DFT results

Arsenic-vacancy-assisted migration of arsenic-site selenium in CuAu-I ordered InGaAs₂ (P-4m2, tetragonal) (an ordered alloy, path: the lowest for long-range travel within one plane, charge +2) was studied in r2SCAN (remark: the pair may not be bound; a rival form or path lies close; not checked against measurements), where its migration volume ΔV_m = ∂E_m/∂P equals 9.8 Å3, its biaxial strain sensitivity of the activation energy for migration, (001) plane, tension positive equals -145 meV/%, its smallest (signed) strain coefficient of the migration barrier over all orientations, uniaxial tension along tetragonal [100] equals -101 meV/% and its (∂E_m/∂ε)_max over orientations, uniaxial stress along [100] in the tetragonal setting, tension positive equals -42 meV/%.
Yttrium-vacancy-assisted migration of yttrium-site hafnium in cubic Y₂O₃ (path: the lowest for long-range travel, charge -2) was studied in r2SCAN (remark: a rival form or path lies close; not checked against measurements), where its migration volume ΔV_m = ∂E_m/∂P equals 6.8 Å3, its rate of change of the diffusion barrier with equibiaxial tensile strain in the (001) plane, lowest value over orientations equals -269 meV/%, its strain derivative of the migration barrier for biaxial strain in the (001) plane (tensile positive), maximum over orientations equals 69 meV/%, its smallest signed change in migration barrier per unit tensile strain over all orientations, uniaxial stress along [110] equals -155 meV/% and its max. dE_m/dε over orientations (uniaxial stress ∥ [110], tensile ε > 0) equals 52 meV/%.
Within HSE06, Mn migration by the interstitial mechanism in MgO (Fm-3m) (path: the lowest for long-range travel, charge +2) (remark: a rival form or path lies close; not checked against measurements) is found to have a migration volume ΔV_m = ∂E_m/∂P of 0.3 Å3.
Be migration by the vacancy mechanism in hexagonal La2O3 (P-3m1) (path: the lowest for long-range travel within one plane, on La's site, paired with a vacancy of La, charge -4) was studied in PBEsol (remark: the pair may not be bound; a rival form or path lies close; not checked against measurements), where its migration volume ΔV_m = ∂E_m/∂P equals 13.5 Å3, its biaxial strain sensitivity of the activation energy for migration, (001) plane, tension positive equals -132 meV/%, its smallest signed change in migration barrier per unit tensile strain over all orientations, uniaxial stress along [100] equals -140 meV/% and its max. dE_m/dε over orientations (uniaxial stress ∥ [100], tensile ε > 0) equals 124 meV/%.
Within PBEsol, Mo migration by the vacancy mechanism in Ni (Fm-3m) (path: the lowest for long-range travel, on Ni's site, paired with a vacancy of Ni) (remark: a rival form or path lies close; the same calculation in RPBE missed its lab check) is found to have a migration volume ΔV_m = ∂E_m/∂P of -0.3 Å3, a rate of change of the diffusion barrier with equibiaxial tensile strain in the (111) plane, lowest value over orientations of -22 meV/%, a strain derivative of the migration barrier for biaxial strain in the (111) plane (tensile positive), maximum over orientations of 33 meV/%, a smallest signed change in migration barrier per unit tensile strain over all orientations, uniaxial stress along [100] of -75 meV/% and a max. dE_m/dε over orientations (uniaxial stress ∥ [100], tensile ε > 0) of 39 meV/%.
Within r2SCAN, beryllium-vacancy-assisted migration of beryllium-site lithium in wurtzite BeO (P6₃mc, hexagonal) (path: the lowest for long-range travel within one plane, charge -3) (remark: the pair may not be bound; a rival form or path lies close; not checked against measurements) is found to have a migration volume ΔV_m = ∂E_m/∂P of -0.5 Å3, a biaxial strain sensitivity of the activation energy for migration, (001) plane, tension positive of -5 meV/%, a smallest signed change in migration barrier per unit tensile strain over all orientations, uniaxial stress along [100] of -59 meV/% and a max. dE_m/dε over orientations (uniaxial stress ∥ [100], tensile ε > 0) of 61 meV/%.
Diffusion of interstitial silicon in rhombohedral perovskite LaAlO₃ (path: the lowest for long-range travel, charge +4) was studied in r2SCAN (remark: rough, as the host's stress is far from linear; depends on the cell's size; a rival form or path lies close; not checked against measurements), where its migration volume ΔV_m = ∂E_m/∂P equals 5.9 Å3, its biaxial strain sensitivity of the activation energy for migration, (001) plane, tension positive equals 64 meV/%, its smallest signed change in migration barrier per unit tensile strain over all orientations, uniaxial stress along [100] equals -92 meV/% and its max. dE_m/dε over orientations (uniaxial stress ∥ [100], tensile ε > 0) equals 93 meV/%.
Within PBEsol, B migration by the interstitial mechanism in zinc-blende GaP (F-43m) (path: the lowest for long-range travel, charge -1) (remark: a rival form or path lies close; not checked against measurements) is found to have a migration volume ΔV_m = ∂E_m/∂P of 4.2 Å3, a rate of change of the diffusion barrier with equibiaxial tensile strain in the (001) plane, lowest value over orientations of -109 meV/%, a strain derivative of the migration barrier for biaxial strain in the (001) plane (tensile positive), maximum over orientations of 84 meV/%, a smallest signed change in migration barrier per unit tensile strain over all orientations, uniaxial stress along [110] of -102 meV/% and a max. dE_m/dε over orientations (uniaxial stress ∥ [110], tensile ε > 0) of 42 meV/%.
Diffusion of interstitial manganese in zinc-blende GaAs (F-43m, cubic) (path: the lowest for long-range travel, charge +1) was studied in HSE06 (remark: a rival form or path lies close; the same calculation in r2SCAN missed its lab check), where its migration volume ΔV_m = ∂E_m/∂P equals 2.2 Å3, its rate of change of the diffusion barrier with equibiaxial tensile strain in the (001) plane, lowest value over orientations equals -16 meV/%, its strain derivative of the migration barrier for biaxial strain in the (001) plane (tensile positive), maximum over orientations equals -2 meV/%, its smallest signed change in migration barrier per unit tensile strain over all orientations, uniaxial stress along [110] equals -28 meV/% and its max. dE_m/dε over orientations (uniaxial stress ∥ [110], tensile ε > 0) equals 27 meV/%.